Computed values

According to GGA-PBEsol, a kink in the step along [010] on the (100) surface of TiN [Fm-3m] (unreconstructed, from the vicinal (21 -1 5) surface with kinks 10.5 Å apart and terraces 8.8 Å wide, the sort of kink that has 0.5 more N atoms than the crystal and its terraces would have, mean over the Ti atoms with 4 neighbours within 2.53 Å) has a displacement u_⊥ from the bulk lattice site (normal to the vicinal plane, positive outwards) of -0.14 Å, a mean signed deviation of bond lengths from their bulk values of -5.4 % and an occupied d-band center relative to the Fermi level of -3.44 eV.
At the r2SCAN+rVV10 level, the etch step H(g) → H (on its neighbour Si), with the surface's Ge-Si parted (the first reaction of H• near the Ge-Si back bond of (*Si)2GeF2; once the site has reacted with 1 F2) on F-terminated Si0.5Ge0.5(100)-(2×1) surface with one F per dimer atom (at a site where one Si atom starts bonded to Si at 2.35, Ge at 2.39, Ge at 2.39, Ge at 2.40 Å, 1.22 nm² cell) (remark: one random arrangement of the alloy) shows a bond length of the newly formed Si–H bond in the product state of 1.52 Å.
According to rev-vdW-DF2, cyclo[CH(O)CHCHCHCHCH](ad) → C6H6(ad) + O(ad) on molybdenum (110) (remark: not checked against measurements) has an energy of reaction with all species adsorbed separately of -1.86 eV.
At the HSE06 on r2SCAN geometries level, the γ-line for a rigid shift of 1/6[11-2] on the (111) plane of CdTe [F-43m, cubic] (in the glide set) (remark: not checked against measurements) shows an unstable SFE with out-of-plane relaxation only of 492 mJ/m² and a generalized stacking fault energy (GSFE) at the end of the slip path, relaxed only normal to the fault plane of 10.9 mJ/m².
At the optB88-vdW//r2SCAN+rVV10 level, an inhibitor layer of (3-aminopropyl)triethoxysilane (bound by APTES → SiC7H18NO2* + C2H5O*) on clean W(110) (1.48 nm² cell) (remark: r2SCAN+rVV10 missed its lab check on layers' densities and losses) shows a reaction energy per added molecule from 0 to 0.7 per nm² of -3.89 eV, a reaction energy per added molecule from 0.7 to 1.3 per nm² of -2.54 eV and a reaction energy per added molecule from 1.3 to 2 per nm² of 1.51 eV.
According to HSE06 ΔSCF on r2SCAN+rVV10 geometries, a surface O atom (bonded to 2 Sn, and to Hf of the adsorbate; 0.1 Å below the adsorbate-free surface's top heavy atom; one of 2 alike) beside the adsorbed product of the step HfCl4 → HfCl3* + Cl* on bare rutile-phase SnO2 (110) substrate (coverage 0.78 per nm²) (remark: its lab check passed, but had no case like this; the product may have lower forms) has an E_B(O 1s) (adsorbate-free surface E_vac = 0, calibrated to one experimental line) of 536.99 eV and an oxygen 1s core-electron binding energy shift (ΔCEBE) from the same level in the substrate of -0.01 eV.
At the r²SCAN level, a Zn atom (bonded to 5 O; 3.95 Å from the defect) at an O vacancy holding two H (charge 0; as two H on metals; the missing O was bonded to 2 In and 2 Zn; nearest metals In at 1.9 Å, In at 2.2 Å, Zn at 2.3 Å, Zn at 2.3 Å and Ga at 3.4 Å) in low-density amorphous InGaZnO4 (5.24 g/cm³) (remark: such values missed their lab check; a learned potential made the glass) shows a QCC C_Q for Zn-67 of 13.1 MHz and an EFG asymmetry parameter η of 0.85.
At the CCSD(T)//ωB97X-D3(BJ) level, Br-atom loss on electron ionization of gaseous InCl2Br (products: InCl2⁺ + Br + 2 e⁻) (remark: not checked against measurements) shows a thermochemical threshold E_th(0 K) of 11.31 eV.
According to r²SCAN, substitutional As in C [Fd-3m, cubic] (charge +1) has an As self-force constant (same in all directions) of 57.3 eV/Å².
At the r²SCAN level, interstitial Si in α-quartz SiO2 [P3221, trigonal] (net spin 0 μB at charge +4 and 1 μB at charge +3, in a metastable form at charge +4) (remark: a lower electronic state was found; one charge is never the lowest (negative U); an unsure charge correction; such values missed their lab check) shows a ΔE_rel at q = +4, initial geometry q = +3 of 2.80 eV and a ΔE_rel at q = +3, initial geometry q = +4 of 2.51 eV.
At the rev-vdW-DF2 on r2SCAN+rVV10 geometries level, single Co atom on freestanding pristine monolayer InSe (remark: the same calculation in r2SCAN+rVV10 missed its lab check) shows an E_ads at the most favorable site, referenced to the isolated atom, positive for binding of 3.36 eV and a transition-state energy for penetration relative to the free atom of -2.26 eV.
At the HSE06-D3(BJ)//r2SCAN+rVV10 level, the reaction NH2* + BuCCH → C6H9* + NH3 (BuCCH = 1-hexyne) on a-Si3N4 with 4.3 NH2/nm² and 4.3 NH/nm² (1.16 nm² cell) (remark: r2SCAN+rVV10 missed its lab check on barriers; its edge-sharing tetrahedra may be unusually reactive; one patch of a glass that a learned potential made; the slab has a lower form) shows an activation barrier relative to the adsorbed state of 1.91 eV and a transition-state level, with the zero of energy at the separated reactants of 1.04 eV.
At the HSE06 (partly with r2SCAN force constants) + T-matrix and Boltzmann transport level, H on O's site in α-Al2O3 [R-3c] (charge -1, H relaxed off the site, like an interstitial beside a vacancy, no free-carrier scattering, 1e20 defects/cm³, averaged over directions) (remark: the same calculation in r2SCAN missed its lab check on dopants that give free carriers; the defect's scattering is probably a little low) shows a lattice thermal conductivity κ_L at 200 K of 46.3 W/mK, a lattice thermal conductivity κ_L at 400 K of 21.2 W/mK and a lattice thermal conductivity κ_L at 600 K of 14.4 W/mK.
At the r²SCAN level, Zr-site Hf in monoclinic ZrO2 (charge 0) (remark: such values missed their lab check, which had only other elements) shows an initial-state ΔBE(Zr 3d) vs. defect-free crystal (single atom at r = 3.3 Å from defect center) of 0.00 eV, a Zr 3d core-electron binding energy shift ΔCEBE referenced to defect-free bulk (initial-state model, mean of 2 atoms at a distance of 3.4 Å from the defect centre) of -0.01 eV, a Zr 3d core-electron binding energy shift ΔCEBE referenced to defect-free bulk (initial-state model, mean of 3 atoms at a distance of 3.5 Å from the defect centre) of 0.00 eV, an initial-state ΔBE(Zr 3d) vs. defect-free crystal (single atom at r = 3.6 Å from defect center) of -0.01 eV and an initial-state ΔBE(Zr 3d) vs. defect-free crystal (single atom at r = 3.9 Å from defect center) of -0.01 eV.
According to PBEsol ΔSCF on r2SCAN geometries, Zr on Zn's site in wurtzite ZnO [P63mc] (charge +2, atom: O with 1 Zr at 1.99 Å and 3 Zn at 2.08 Å, 2.0 Å from the defect) (remark: such values missed their lab check) has an O 1s core-electron binding energy shift (ΔCEBE) relative to the pristine lattice of 1.41 eV.
According to r²SCAN, Au-Al divacancy in AuAl [P21/m] (cell with β = 92°) (remark: not checked against measurements; a lower path may exist) has a migration volume V_m across (001) of -2.8 Å3, a Vineyard attempt frequency across (001) of 130 THz and an absolute value of the unstable-mode frequency at the transition state across (001) of 1.1 THz.
At the r2SCAN with semicore states level, a Ga atom (bonded to 5 O at 1.85 to 2.30 Å) in amorphous phase of In-Ga-Zn-O with 4:1:1 cation stoichiometry (defect-free, quenched sample 1) (remark: such values missed their lab check; a learned potential made the glass; the sign means little, as η is near 1) shows a ⁷¹Ga NMR quadrupolar coupling parameter C_Q of -19.1 MHz.
According to LDA on r2SCAN geometries, the inclusion of four cubically stacked layers on (0001) in InAs [P63mc] (both faces together) (remark: not checked against measurements) has a fault energy per unit area of -70.7 mJ/m².
At the r2SCAN+rVV10//rev-vdW-DF2 level, the elementary step TaI5* + AlI2* → TaI4* + AlI3* on Al-terminated Al3Ta(110) (remark: the same calculation in rev-vdW-DF2 missed its lab check) shows a barrier height from the separately adsorbed reactants of 0.00 eV.
According to HSE, In(i) migration in hexagonal La2O3 (path: the lowest for long-range travel within one plane, charge +1) (remark: a rival form or path lies close; not checked against measurements) has a volume of migration, defined as +∂E_m/∂p of 18.6 Å3, a slope of migration energy vs. tensile biaxial strain in the (001) plane of 147 meV/%, a minimum strain derivative of the migration barrier over orientations, uniaxial stress along [100] (tensile strain positive) of -17 meV/% and a max. dE_m/dε over orientations (uniaxial stress ∥ [100], tensile ε > 0) of 109 meV/%.
At the DD-PBE0 level, substitutional F on the O site in amorphous Ga-Zn-O (Ga:Zn = 1:5) (at an O site originally bonded to Ga at 1.82 Å, Zn at 1.94 Å, Zn at 2.07 Å, Zn at 2.11 Å) (remark: a learned potential made the glass; not checked against measurements; one site in one model) shows a ΔE_rxn of O vacancy filling (½F2 reference, charge 0 → +1, E_F = E_C, negative when favored) of -3.47 eV and a ΔE_rxn of O vacancy filling (½F2 reference, charge +2 → +1, E_F = E_C, negative when favored) of -5.21 eV.
At the ωB97M-V/SMD//B3LYP-D4 level, the first transition state in the aqueous oxidation of the Si-Si bond of SiH2(OH)-SiH2OH (a cluster model of silicon) by peracetic acid (3 further explicit waters, etchant at 1 mol/L, multistep oxidation; at this point: Si-O forms and 2 H transfers) shows a Wiberg bond index of the Si–Si bond to the leaving group of 0.92, a partial charge on the central Si from IAO population analysis of 0.79 e, an intrinsic atomic orbital (IAO) charge of the departing silicon of 0.81 e and a Wiberg index for the partially formed Si-O bond of 0.32.
According to LC-ωPBE-D3(BJ)/SMD//B3LYP-D4, H3PO4 + GaCl2(AsH2)(H2O) = P(O)(OH)2(OGaCl2(H2O)) + AsH3 (aqueous, forward reaction) (undissociated molecules at 1 mol/L in pure water, no explicit solvent) (remark: checked against only a few measurements) has a ΔG_rxn at 25 °C of -30.9 kJ/mol.
According to PBE0-D3(BJ)//ωB97X-D3(BJ), TiCl2(OH)(g) dissociating to TiCl2(g) and OH(g) (remark: not checked against measurements) has a bond dissociation energy (BDE) at 0 K of 4.84 eV.